First-principles data

We ran a fit to the RPA's screening (on r²SCAN's bands) on trigonal ordered Mg0.2Zn0.8Se (space group P3m1) and found that its inverse screening radius is 1.20 Å⁻¹.
We ran r²SCAN+rVV10 on monoclinic Sc6SbSe5 (space group C2/m) and found that its magnetization M is 0.00 μB/atom.
We ran r2SCAN on the (001) surface of tetragonal Fe3Mn2Ge (space group I41/amd) and found that its r²SCAN adsorption energy of O is -1.377 eV.
When monoclinic SnCaGeO5 (space group C2/c) is calculated with r2SCAN, the ΔE_f is -2.30 eV per atom.
When triclinic Sn16Zn15NbAs24N8 (space group P1) is calculated with r2SCAN, the bulk modulus B_0 is 73 GPa.
When monoclinic Ge2Se3 (space group P21/c) is calculated with r2SCAN, the bulk modulus B_0 is 18 GPa.
We ran r2SCAN on the (110) surface of cubic Al4ZrHo (space group F-43m) and found that its surface energy γ is 1.64 J/m^2.
We ran r²SCANh on Ag8Cd4TiSi3S16 (space group I-4m2) and found that its ΔE_f is -0.65 eV per atom.
When monoclinic Cu2Y3CsTe6 (space group C2/m) is calculated with r²SCAN+rVV10, the ρ is 5.53 g cm⁻³, the energy relative to competing phases is 11 meV atom⁻¹ and the cohesive energy is 4.35 eV per atom.
When monoclinic BiY6S3 (space group P21/m) is calculated with r²SCANh, the volume per atom is 25.7 Å3/atom.
We ran band alignment in G0W0 (on r²SCAN's bands) on the (111) surface of tetragonal Zn3P2S8 (space group P-4n2) and found that its E_vac − E_VBM at the G0W0 level is 7.30 eV and its one-shot GW electron affinity at the most stable facet is 3.26 eV.
We ran r2SCAN on the (0001) surface of trigonal Nb2ZnBa3O9 (space group P-3m1) and found that its surface energy γ is 0.96 J/m^2.
When the (150) surface of orthorhombic AgMg4Sr (space group Cmcm) is calculated with r2SCAN, the work function is 3.24 eV.
We ran a hydrogen-like model (on r²SCAN+rVV10's band mass) on interstitial Zn in CdSb2 (space group I4122) (remark: a hydrogen-like estimate) and found that its donor depth below E_c is 0.00 eV and its deepest defect level measured from the nearest band edge is 0.02 eV.
When monoclinic Tm2Si9B36C (space group Cm) is calculated with HSE06 (remark: 4f levels left out), the computed min. direct gap is 2.11 eV and the computed energy gap including spin-orbit interaction is 1.87 eV.
We ran r2SCAN on the (0001) surface of hexagonal Ga2Sr (space group P6/mmm) (remark: on the Sr side of (0001), next to Sr) and found that its r2SCAN transition-state energy for H2 dissociation is 0.00 eV and its E_FS(H2 dissociation, adjacent fragments, r²SCAN) is -1.47 eV.